Simulation summary

H atom loss from gaseous RuH(PF3)3 to form Ru(PF3)3 was studied in ωB97M-V//ωB97X-D3(BJ) (remark: not checked against measurements; a ground state's spin is unsure), where its D_0 equals 2.85 eV. Within CCSD(T)//ωB97X-D3(BJ), I atom loss from gaseous SiH2ClI to form SiH2Cl (remark: not checked against measurements) is found to have a D_0 of 3.12 eV. Within r2SCAN-D4//ωB97X-D3(BJ), the gas-phase dissociation ZrF2(NMe2)2 → ZrF(NMe2)2 + F (remark: not checked against measurements) is found to have a D_0 of 6.65 eV. the gas-phase dissociation CF3OCF=CF2 → CF2CFO + CF3 (parent molecule: perfluoro(methyl vinyl ether)) was studied in PBE0-D3(BJ)//ωB97X-D3(BJ) (remark: not checked against measurements), where its D_0 equals 2.15 eV. O atom loss from gaseous ZrOF to form ZrF was studied in ωB97M-V//ωB97X-D3(BJ) (remark: not checked against measurements; a ground state's spin is unsure), where its D_0 equals 7.52 eV. the Pt–Cl bond in gas-phase PtCl was studied in r2SCAN-D4//ωB97X-D3(BJ) (remark: not checked against measurements; a ground state's spin is unsure), where its D_0 equals 3.40 eV. the gas-phase dissociation Zn(allyl)Me → ZnMe + allyl was studied in B2GP-PLYP-D3(BJ)//ωB97X-D3(BJ) (remark: not checked against measurements), where its D_0 equals 2.44 eV. Within B2GP-PLYP-D3(BJ)//ωB97X-D3(BJ), the gas-phase dissociation AlMe(NiPr2) → AlMe + NiPr2 (remark: not checked against measurements) is found to have a D_0 of 2.37 eV. the gas-phase dissociation HfEt(NMe2) → HfEt + NMe2 was studied in PBE0-D3(BJ)//ωB97X-D3(BJ) (remark: not checked against measurements; the spin-orbit correction may lower a closed shell slightly too much), where its D_0 equals 3.90 eV. bond scission in a free FeF(CO) molecule to form FeF and CO was studied in PBE0-D3(BJ)//ωB97X-D3(BJ) (remark: not checked against measurements; a ground state's spin is unsure), where its D_0 equals 1.37 eV. bond scission in a free ZrF(OH) molecule to form ZrF and OH was studied in ωB97M-V//ωB97X-D3(BJ) (remark: not checked against measurements; a ground state's spin is unsure), where its D_0 equals 5.40 eV. Br atom loss from gaseous CH2Br2 to form CH2Br was studied in PBE0-D3(BJ)//ωB97X-D3(BJ) (remark: not checked against measurements), where its D_0 equals 2.72 eV. Within PBE0-D3(BJ)//ωB97X-D3(BJ), the gas-phase dissociation AsH2(SiMe3) → AsH(SiMe3) + H (remark: not checked against measurements) is found to have a D_0 of 3.03 eV. bond scission in a free SbH2(SH) molecule to form SbH2 and SH was studied in PBE0-D3(BJ)//ωB97X-D3(BJ) (remark: not checked against measurements), where its D_0 equals 2.52 eV. the gas-phase dissociation SiH3(iBu) → SiH3 + iBu was studied in PBE0-D3(BJ)//ωB97X-D3(BJ) (remark: not checked against measurements), where its D_0 equals 3.46 eV. the gas-phase dissociation TiCl4(NH3) → TiCl3(NH3) + Cl was studied in PBE0-D3(BJ)//ωB97X-D3(BJ) (remark: not checked against measurements), where its D_0 equals 3.19 eV. Within ωB97M-V//ωB97X-D3(BJ), the gas-phase dissociation HfCp(NMe2) → HfCp + NMe2 (remark: not checked against measurements; spin-contaminated) is found to have a D_0 of 3.85 eV. Within ωB97M-V//ωB97X-D3(BJ), Br atom loss from gaseous InBr3 to form InBr2 (remark: not checked against measurements) is found to have a D_0 of 3.10 eV. the gas-phase dissociation GeCl2(NMe2)2 → GeCl2(NMe2) + NMe2 was studied in r2SCAN-D4//ωB97X-D3(BJ) (remark: not checked against measurements), where its D_0 equals 2.61 eV. the unimolecular gas-phase decomposition of Mo(NH3) to Mo + NH3 was studied in CCSD(T)//ωB97X-D3(BJ) (remark: not checked against measurements; a ground state's spin is unsure), where its D_0 equals 0.23 eV. Within B2GP-PLYP-D3(BJ)//ωB97X-D3(BJ), the gas-phase dissociation YH(OMe)2 → YH(OMe) + OCH3 (remark: not checked against measurements) is found to have a D_0 of 4.96 eV. Within CCSD(T)//ωB97X-D3(BJ), O atom loss from gaseous BOI to form BI (remark: not checked against measurements) is found to have a D_0 of 8.37 eV. Within PBE0-D3(BJ)//ωB97X-D3(BJ), the gas-phase dissociation BH3(OMe2) → BH3 + Me2O (remark: not checked against measurements) is found to have a D_0 of 0.81 eV. O atom loss from gaseous SiOI2 to form SiI2 was studied in ωB97M-V//ωB97X-D3(BJ) (remark: not checked against measurements), where its D_0 equals 5.41 eV. Within PBE0-D3(BJ)//ωB97X-D3(BJ), F atom loss from gaseous SnF2I to form SnFI (remark: not checked against measurements) is found to have a D_0 of 2.93 eV. O atom loss from gaseous ReOCl3 to form ReCl3 was studied in ωB97M-V//ωB97X-D3(BJ) (remark: not checked against measurements), where its D_0 equals 6.14 eV. the gas-phase dissociation SiH(CF3) → SiH + CF3 was studied in B2GP-PLYP-D3(BJ)//ωB97X-D3(BJ) (remark: not checked against measurements), where its D_0 equals 2.93 eV. Within PBE0-D3(BJ)//ωB97X-D3(BJ), the gas-phase dissociation PH2(SMe) → PH2 + SMe (remark: not checked against measurements) is found to have a D_0 of 2.69 eV. Within B2GP-PLYP-D3(BJ)//ωB97X-D3(BJ), bond scission in a free FeCl2(CO)4 molecule to form FeCl2(CO)3 and CO (remark: not checked against measurements; a ground state's spin is unsure) is found to have a D_0 of 0.81 eV. the gas-phase dissociation nPr → C3H6 + H (parent molecule: propyl radical) was studied in CCSD(T)//ωB97X-D3(BJ) (remark: not checked against measurements), where its D_0 equals 1.37 eV. Within PBE0-D3(BJ)//ωB97X-D3(BJ), the gas-phase dissociation Mg(thd) → Mg + thd (thd: 2,2,6,6-tetramethyl-3,5-heptanedionato) (remark: not checked against measurements) is found to have a D_0 of 3.43 eV. Within r2SCAN-D4//ωB97X-D3(BJ), the gas-phase dissociation Al(OMe) → Al + OCH3 (remark: not checked against measurements) is found to have a D_0 of 4.80 eV.